Computed values

1. β-gallium oxide [C2/m], pair made of substitutional indium on the gallium site and substitutional zinc on the gallium site (In_{Ga}–Zn_{Ga}), charge 0, spin 1/2, on the Ga site with 4 O at a mean 1.84 Å and the Ga site with 6 O at a mean 2.00 Å, about Cs symmetry, nucleus: Ga with 6 O at 1.88 to 2.10 Å, 4.35 Å from the atom with the most spin, mean of 2 alike: PBEsol on HSE06 geometries net spin on the atom (in its Voronoi cell) 0.001 electrons
2. O diffusion along the coincidence interface of Ir(111) with two sheets of graphene, 13 surface cells on 16 of graphene, rotated 13.9°, with graphene strained by -0.5% and -0.5%: r2SCAN+rVV10 (remark: the same calculation in r2SCAN missed its lab check; an idealized interface) activation energy including any defect formation (along [-101]) 0.82 eV, activation energy including any defect formation (along [1-21]) 0.82 eV, activation energy in the easiest direction minus the bulk's -2.01 eV, activation energy in the easiest direction minus the bulk's, plus the segregation energy -5.71 eV
3. glassy InGaZnO4, Zn atom (bonded to 4 O; 1.87 Å from the defect) at an O vacancy (charge +2; the missing O was bonded to 1 In, 1 Ga and 2 Zn; nearest metals Zn at 1.9 Å, Ga at 2.0 Å, Zn at 2.4 Å, In at 2.5 Å and Ga at 3.2 Å): HSE06 on r2SCAN geometries (remark: such values missed their lab check; a learned potential made the glass) quadrupole coupling C_Q of ⁶⁷Zn 20.9 MHz
4. reaction NiCp(NO)* → Ni(cyclo[CCHCHCHCH])(NO)* + H* on Si-terminated NiSi2(111) precovered with 7.8 H per nm², in-plane cell area 1.15 nm²: harmonic transition-state theory on optB88-vdW//rev-vdW-DF2 (remark: the same calculation in rev-vdW-DF2 missed its lab check on clean surfaces' barriers; the layer rearranges into a higher form than its reference, and a lower one may exist; the surface itself rearranges; may be too fast, as any rise to the separated fragments isn't counted) log10 of the forward rate constant in s⁻¹ (200 °C) -2.3, log10 of the forward rate constant in s⁻¹ (300 °C) 0.3, log10 of the forward rate constant in s⁻¹ (400 °C) 2.2
5. a-InZnO (In:Zn = 1:2), Zn atom (neighbours O at 1.92, 1.94, 2.01 and 2.11 Å; nearest metal Zn at 2.67 Å; 2.46 Å from the defect) at an O vacancy (charge +2; the missing O was bonded to 5 Zn; nearest metals Zn at 2.0 Å, Zn at 2.1 Å, Zn at 2.1 Å, Zn at 2.5 Å and Zn at 2.5 Å): LAK ΔSCF on r2SCAN geometries (remark: not checked against measurements; a learned potential made the glass; includes a lasting rearrangement of the glass; without the cell's charged background, about 0.2 eV higher per unit of positive charge) core-level Zn 2p binding-energy shift (relative to its element's mean in the defect-free film) -0.18 eV
6. amorphous GeSe2, one CH4 molecule, at one cell's bottleneck, centred 2.5 Å from the nearest atom of the undisturbed glass, closest contact H to Se 2.51 Å, at the transition state: r2SCAN+rVV10 (remark: a learned potential made the glass) harmonic wavenumber of the guest with the glass held still (7th highest mode) 1320 cm-1, harmonic wavenumber of the guest with the glass held still (8th highest mode) 1310 cm-1, harmonic wavenumber of the guest with the glass held still (9th highest mode) 1300 cm-1, harmonic wavenumber of the guest with the glass held still (10th highest mode) 420 cm-1, harmonic wavenumber of the guest with the glass held still (11th highest mode) 300 cm-1, harmonic wavenumber of the guest with the glass held still (12th highest mode) 280 cm-1
7. F-exchanged β-Si3N4(10-10) (initially 4.5 NH2 and 4.5 NH per nm², 0.8 NH2 per nm² replaced by F), reaction NH2(surface) + HF(g) → F(surface) + NH3(g), surface area of 1.32 nm² per cell: r2SCAN+rVV10 (remark: not checked against measurements) mean reaction energy (from zero up to this coverage) -1.16 eV
8. amorphous In-Ga-Zn oxide (In:Ga:Zn = 2:1:3), In atom (bonded to 6 O; 2.91 Å from the defect) at interstitial H (charge +1; as a hydroxyl; nearest metals Ga at 2.2 Å, Zn at 2.4 Å, Zn at 2.6 Å, Ga at 2.9 Å and In at 2.9 Å): HSE06 on r2SCAN geometries (remark: such values missed their lab check, which had only other elements; a learned potential made the glass) quadrupole coupling C_Q of ¹¹⁵In 164 MHz
9. O vacancy with 2 F atoms added near the interface between Al2O3 and GaN(0001), Al2O3/GaN interface #2 (N-polar, (000-1)), 1.1 Å on the amorphous Al2O3 side: DFT (r2SCAN) (remark: one site in one model; a nearby site is lower; a lower state of another sort isn't counted; a lower structure may be missing; not checked against measurements) binding energy (positive if bound) relative to 2 free F atoms (Fermi level at the VBM of GaN) 9.36 eV
10. HZO [Pc], pair made of substitutional yttrium on the zirconium site and a hydrogen interstitial defect (Y_{Zr}–H_{i}), net spin moment: 1 μB for charge +1, 0 μB for charge 0, metastable defect configuration for charge 0: HISS (remark: the same atoms are lower as another defect; such values missed their lab check) vertical emission energy if radiative (electron capture at charge +1) 4.05 eV
11. a-HfO2 with OH coverage of 6.7 nm⁻², surface O atom (bonded to Hf, and to Si of the adsorbate; accepting an H bond from O; level with the adsorbate-free surface's top heavy atom) beside reacted SiMe2Cl2 (split into C2H6ClSi (on O) and Cl (on Hf)), adsorbed at an areal density of 0.84/nm²: r2SCAN ΔSCF on r2SCAN+rVV10 geometries (remark: its lab check passed, but had no case like this; one small patch, and a learned potential made the glass; other products may be lower) core-level O 1s binding energy (from the vacuum level of the adsorbate-free surface, calibrated to one measured line) 535.54 eV, core-level O 1s binding-energy shift (relative to the substrate's own line) 1.19 eV, initial-state part of the O 1s shift (relative to the substrate's own line) 0.36 eV, final-state (screening) part of the O 1s shift (relative to the substrate's own line) 0.83 eV
12. zirconium carbide [Fm-3m], vacancy-mediated scandium diffusion, on the Zr sublattice, in a pair with one Zr vacancy: PBEsol on r2SCAN geometries (remark: not checked against measurements; a lower path may be missing; activation energies built on it missed their lab check) migration barrier (in all three dimensions) 5.99 eV, top of the highest hop in which the guest moves (above the lowest guest-vacancy pair) 4.74 eV
13. gaseous Zr(OtBu), name: (tert-butoxo)zirconium: G0W0@ωB97X-D3(BJ)//ωB97X-D3(BJ) (remark: not checked against measurements) binding energy of occupied level 7 (counted from the highest, with levels of like energy grouped) 13.6 eV, binding energy of occupied level 8 (counted from the highest, with levels of like energy grouped) 14.3 eV, binding energy of occupied level 9 (counted from the highest, with levels of like energy grouped) 15.7 eV, binding energy of occupied level 10 (counted from the highest, with levels of like energy grouped) 16.2 eV, binding energy of occupied level 11 (counted from the highest, with levels of like energy grouped) 18.6 eV, binding energy of occupied level 12 (counted from the highest, with levels of like energy grouped) 22.7 eV
14. Ge segregated to the coincidence interface between Mo(110) and Si-terminated 3C-SiC(111), areal solute density 1/0.84 nm⁻², commensurate 6:5 surface cells, θ = 19.5°, ε(SiC) = 2.3%, 0.2%: DFT (PBEsol) (remark: not checked against measurements; an idealized interface, with no sites tried inside the SiC) segregation energy from a substitutional site in bulk Mo (negative if bound) (most stable site) -0.42 eV
15. α-cristobalite SiO2(101) with a single-silanol density of 4.9 nm⁻², band of the Hf-O stretch of OH bonded to Hf and Ti (mixed with the Hf-O stretch of O bonded to Hf and Ti; skeletal bend at Ti bonded to three Cl and two O; one mode per cell) at the reacting site after the step Hf-O-H* + TiCl4 → Hf-O-TiCl3* + HCl (earlier: HfCl4 binds at O-H and loses Cl as HCl, then H2O replaces the grafted group's Cl with OH, releasing HCl (three times)), in-plane cell area of 1.6 nm²: DFT (PBEsol) (remark: the product may have lower forms) mean length of the stretching bonds 2.042 Å
16. adsorbate-free Ge(001)-(2×1), reaction Ge2H6(g) → Ge2H5* + H* (dissociative adsorption; Ge2H5 goes to the Sn atom and H to the Ge atom) at neighbouring atoms of two dimers in one row (bare Ge and bare Sn), A = 2.56 nm² per surface cell: r2SCAN+rVV10 Ge-Sn distance at the transition state (a bond that the reaction forms) 3.15 Å, H-Ge distance at the transition state (a bond that the reaction forms) 1.80 Å, Ge-H distance at the transition state (a bond that the reaction breaks) 1.78 Å, lower bound on the transition state's imaginary frequency 190 cm-1
17. restructured clean m-ZrO2(001) after substituting 2 Br for each of 2.8 O atoms per nm², reaction O(surface) + 2 HBr(g) → 2 Br(surface) + H2O(g), surface area of 1.07 nm² per cell: HSE06//r2SCAN+rVV10 (remark: not checked against measurements; a rebuilt layer, which a real surface needn't reach) mean reaction energy (from zero up to this coverage) -1.56 eV, mean reaction energy (from 0.9 per nm² up to this coverage) -1.03 eV
18. wurtzite GaN [P63mc], Mn on Ga's site next to Si on Ga's site, in its lowest form at each charge: DFT (r2SCAN) (remark: not checked against measurements) lowest principal value of the elastic dipole (positive if it expands the crystal) (charge +1, Fermi level at the valence band top) -9.5 eV, middle principal value of the elastic dipole (positive if it expands the crystal) (charge +1, Fermi level at the valence band top) -2.7 eV, highest principal value of the elastic dipole (positive if it expands the crystal) (charge +1, Fermi level at the valence band top) -0.7 eV
19. a-InZnO (In:Zn = 1:1), Zn atom (bonded to 4 O at 1.96 to 2.08 Å), quenched sample no. 5, free of defects: r2SCAN with semicore states (remark: such values missed their lab check; a learned potential made the glass) quadrupole coupling C_Q of ⁶⁷Zn -15.5 MHz
20. single Al adatom on Al(111) with 25% of the surface-layer atoms replaced by Ti: r2SCAN+rVV10 (remark: not checked against measurements; the added element's arrangement is assumed) hopping diffusion barrier in the easiest direction 0.068 eV
21. homogeneous gas reaction in which ZrCl4 and SiF4 swap ligands to yield ZrCl3F and SiClF3: PBE0-D3(BJ)//ωB97X-D3(BJ) (remark: not checked against measurements; part of the path wasn't followed, so the barrier may be higher) transition-state enthalpy at 298 K (relative to the separated reactants, singlet path) 66.5 kJ/mol
22. gallium phosphide, pair made of substitutional nitrogen on the phosphorus site and substitutional silicon on the gallium site (N_{P}–Si_{Ga}), charge 0, spin 1/2, about Cs symmetry, nucleus: Si with 1 N at 1.83 Å and 3 P at 2.32 to 2.33 Å, part of the defect and with the most spin: r2SCAN on HSE06 geometries (remark: probably depends on the cell's size; the isotropic part lacks core polarization) isotropic ²⁹Si hyperfine coupling a -269 MHz, axial ²⁹Si hyperfine coupling b (A∥ = a + 2b) -2.59 MHz
23. AlTi2N [P6_3/mmc], vacancy-mediated scandium diffusion, on the Al sublattice, in a pair with one Al vacancy: DFT (r2SCAN) (remark: not checked against measurements) solute-vacancy binding energy (positive if they attract) 0.00 eV
24. gas-phase ligand exchange Ti(N(CH3)2)2Cl2 + AlH3 → TiH(N(CH3)2)2Cl + AlH2Cl: ωB97X-D3(BJ) Ti-Cl distance (reacting bond in the first reactant) 2.23 Å, Ti-Cl Mayer bond order (reacting bond in the first reactant) 1.03, Hirshfeld charge on the Ti in the first reactant 0.45 e, Al-H distance (reacting bond in the second reactant) 1.59 Å, Al-H Mayer bond order (reacting bond in the second reactant) 0.95, Hirshfeld charge on the Al in the second reactant 0.49 e
25. W diffusion along the coincidence interface of Rh(111) with Al-terminated α-Al2O3(0001), matched at 3:1 surface cells, rotated by 30°, Al2O3 strained by -2.2% and -2.2%: RPBE (remark: the same calculation in r2SCAN missed its lab check; an idealized interface; the cell's two interfaces act on each other across the thin layer) migration barrier of the pair of substitutional W and a vacancy on Rh sites (along [-101]) 2.14 eV, migration barrier of the pair of substitutional W and a vacancy on Rh sites (along [1-21]) 2.14 eV
26. tungsten vacancy near the interface of h-BN on monolayer WSe2, 3.2 Å inside the 1L-WSe2 from interface 2, site with 6 bonds to Se: HISS (remark: one site in one model; one charge is only metastable; includes a wider rearrangement of the stack; the carrier is trapped on other atoms nearby; not converged with the cell's size; the same calculation in HSE06 missed its lab check) transition level above valence band of monolayer WSe2 (-2/-3) 1.97 eV
27. platinum [Fm-3m], substitutional Re solute on the Pt site at a coherent (111) twin boundary: DFT (r2SCAN) (remark: not checked against measurements; the reference site may not be converged) segregation energy (on the site nearest the fault plane, negative if bound) -0.071 eV
28. Ta4N5 [I4/m], interstitial titanium (Ti_{i}) diffusion: PBEsol on r2SCAN geometries (remark: not checked against measurements) migration barrier (along [001]) 5.43 eV, upper bound on the migration barrier (in all three dimensions) 5.69 eV, solution energy at the highest saddle (against bulk Ti) 3.96 eV
29. zinc blende Zn0.67Mg0.33O with Sc on 8.33% of the cation sites and compensating vacancies on 4.17% of the cation sites, stress-free, one quasi-random Zn26Mg16Sc4O48 cell: HSE06 on r2SCAN+rVV10 geometries (remark: not checked against measurements) energy relative to the wurtzite phase 58.6 meV per formula unit
30. nickel monoaluminide [Pm-3m], vacancy-mediated scandium diffusion, on the Ni sublattice, in a pair with one Ni vacancy: PBEsol on r2SCAN geometries (remark: the same calculation in r2SCAN missed its lab check; an upper bound) activation energy of diffusion at a fixed vacancy concentration 2.50 eV
31. HCOOH* dissociation to HCOO* + H* on CH2CHCH2/Ir(111) with 2.9 CH2CHCH2 species/nm², in-plane cell area 1.03 nm²: optB88-vdW//rev-vdW-DF2 (remark: the same calculation in rev-vdW-DF2 missed its lab check on clean surfaces' barriers) activation barrier from the adsorbed reactant 0.13 eV, reverse activation barrier from the separately adsorbed products 0.82 eV, energy of the transition state less that on the clean surface, both relative to the gas -0.17 eV
32. bromellite (beryllium oxide), hydrogen interstitial defect (H_{i}), charge state -1: r2SCAN + T-matrix (remark: not checked against measurements; the defect's scattering is probably a little low; a charged defect's resonance can depend on the cell's size) lowest resonant phonon-scattering frequency (sharp or broad, from the scattering phase shifts) 9.3 THz